{"formula": "α-aluminum(III) oxide", "case": "C substituting for Al, orientationally averaged, 1×10²⁰ cm⁻³ defects in the +1 charge state, C displaced from the lattice site on relaxation, without phonon–carrier scattering", "xc": "r²SCAN + T-matrix and Boltzmann transport", "remark": "this method missed its lab check on dopants that give free carriers; the defect's scattering is probably a little low", "200 K lattice thermal conductivity [W m-1 K-1]": 51.2, "400 K lattice thermal conductivity [W m-1 K-1]": 22.2, "600 K lattice thermal conductivity [W m-1 K-1]": 15.1}
{"formula": "wurtzite aluminium nitride", "case": "Mo substituting for Al, charge state +1, 2 unpaired electrons, free-carrier scattering neglected, defect concentration 1 × 10²⁰ cm⁻³, directionally averaged", "xc": "HSE06 (partly with r²SCAN force constants) + T-matrix and Boltzmann transport", "remark": "the same calculation in r2SCAN missed its lab check on dopants that give free carriers; the defect's scattering is probably a little low; leaves out scattering by the defect's spin or reorientation", "200 K lattice thermal conductivity [W m-1 K-1]": 182, "400 K lattice thermal conductivity [W m-1 K-1]": 106, "600 K lattice thermal conductivity [W m-1 K-1]": 76.3}
{"formula": "3C-SiC", "sg": "F-43m", "case": "Co on C's site, charge +1, Co relaxed off the site, like an interstitial beside a vacancy, no free-carrier scattering, 1e20 defects/cm³", "xc": "PBEsol (partly with r²SCAN force constants) + T-matrix and Boltzmann transport", "remark": "the same calculation in r2SCAN missed its lab check on dopants that give free carriers; the defect's scattering is probably a little low; may not be converged in the phonon mesh; from a small supercell, whose images affect the defect strongly; rough, as a distortion around the defect is nearly unstable", "200 K lattice thermal conductivity [W m-1 K-1]": 148, "400 K lattice thermal conductivity [W m-1 K-1]": 108, "600 K lattice thermal conductivity [W m-1 K-1]": 84.8}
{"formula": "cubic diamond (carbon)", "case": "Ni at an interstitial site, neutral charge state, defect density 1×10²⁰ cm⁻³", "xc": "HSE06 (partly with r²SCAN force constants) + T-matrix and Boltzmann transport", "remark": "the same calculation in r2SCAN missed its lab check; from a small supercell, whose images affect the defect strongly; rough, as an atom is too loosely held to be harmonic", "200 K lattice thermal conductivity [W m-1 K-1]": 527, "400 K lattice thermal conductivity [W m-1 K-1]": 405, "600 K lattice thermal conductivity [W m-1 K-1]": 376}
{"formula": "IGZO", "sg": "R3m", "case": "Au substituting for Zn, ordered host, defect charge +1, defect density 1E20/cm³, carrier scattering of phonons omitted, direction-averaged", "xc": "HSE06 (partly with r²SCAN force constants) + T-matrix and Boltzmann transport", "remark": "the same calculation in r2SCAN missed its lab check on dopants that give free carriers; the defect's scattering is probably a little low; the real, disordered material conducts heat much less well", "200 K lattice thermal conductivity [W m-1 K-1]": 26.0, "400 K lattice thermal conductivity [W m-1 K-1]": 12.9, "600 K lattice thermal conductivity [W m-1 K-1]": 8.79}
{"formula": "beta-gallium sesquioxide", "sg": "C2/m", "case": "Hf substituting for Ga, Ga_oct site, charge state +1, n_def = 1 × 10²⁰ cm⁻³, scattering by free carriers not included, isotropic average", "xc": "HSE06 (partly with r²SCAN force constants) + T-matrix and Boltzmann transport", "remark": "the same calculation in r2SCAN missed its lab check on dopants that give free carriers; the defect's scattering is probably a little low", "200 K lattice thermal conductivity [W m-1 K-1]": 20.1, "400 K lattice thermal conductivity [W m-1 K-1]": 9.97, "600 K lattice thermal conductivity [W m-1 K-1]": 6.80}
{"formula": "rock-salt magnesium monoxide", "case": "F at an interstitial site, q = -1, defect density 1×10²⁰ cm⁻³, without phonon-carrier scattering", "xc": "HSE06 (partly with r²SCAN force constants) + T-matrix and Boltzmann transport", "remark": "the same calculation in r2SCAN missed its lab check on dopants that give free carriers; the defect's scattering is probably a little low; may not be converged in the phonon mesh", "200 K lattice thermal conductivity [W m-1 K-1]": 48.6, "400 K lattice thermal conductivity [W m-1 K-1]": 28.3, "600 K lattice thermal conductivity [W m-1 K-1]": 19.3}
{"formula": "cubic indium monophosphide", "sg": "F-43m", "case": "C substituting for In, q = +1, defect density 1×10²⁰ cm⁻³, without phonon-carrier scattering", "xc": "PBEsol (partly with r²SCAN force constants) + T-matrix and Boltzmann transport", "remark": "the same calculation in r2SCAN missed its lab check on dopants that give free carriers; the defect's scattering is probably a little low", "200 K lattice thermal conductivity [W m-1 K-1]": 30.0, "400 K lattice thermal conductivity [W m-1 K-1]": 16.8, "600 K lattice thermal conductivity [W m-1 K-1]": 11.5}